MoOCl4 on the (110) surface of molybdenum precovered with 7.1 CH3 species per nm², 1.12 nm² surface supercell
functional: optB88-vdW//rev-vdW-DF2
remark: the same calculation in rev-vdW-DF2 missed its lab check on clean surfaces; the layer rearranges into a higher form than its reference, and a lower one may exist
adsorption energy ΔE_ads (exothermic negative): -2.98 eV